Task: estimate the SCAN result for TaAg [Pm-3m].
Answer: mixing energy relative to Ta and Ag in the Im-3m structure 638.4 meV atom⁻¹

Q: What does SCAN give for Ag$_3$Ta [#123] (remark: doubtful: the cell and its end members may not have kept one structure)?
A: The mixing energy relative to Ta and Ag in the Im-3m structure is 370.8 meV atom⁻¹.

Q: What does EAM (force field) give for AgTa$_7$ [#229]?
A: The mixing energy relative to Ta and Ag in the Im-3m structure is 118.8 meV atom⁻¹, the ν (Hill average) is 0.333, the longitudinal sound velocity v$_l$ (polycrystalline) is 4.003 km s⁻¹, the speed of sound (shear waves, polycrystal) is 2.006 km s⁻¹ and the Debye temperature derived from elastic moduli is 255.0 K.